Simulation summary

[TM] indium gallium zinc oxide in R3m, Se atom occupying a Ga lattice site, 1 in 4: computed widest gap near the Fermi level = 0.508 eV, computed gap between filled and empty levels = 0.508 eV [measured: undoped InGaZnO4 (R-3m): band gap = 3.5 eV (single crystal)]
[MS-B86bl] Ba-Ca-Mg-In compound BaCa2Mg2In2 in R-3m: density of states within about 0.2 eV of the Fermi level = 0.498 states/eV per atom
[DFT (r2SCAN)] Ti-Al compound TiAl5 in C2/m, (100) facet, 11.7 Å film: work function = 4.04 eV
[DFT (PBEsol)] Cr3Si-type Nb3Pt, W atom occupying a Pt lattice site, 1 in 8: density of states within about 0.4 eV of the Fermi level = 0.976 states/eV per atom